Computed values

| Formula | Symmetry | Method | Average high-frequency dielectric constant | Direction-averaged n(0) |
|---|---|---|---|---|
| ordered K2PtSe0.5S1.5 | C2, No. 5 | PBEsol | 5.729 | 2.393 |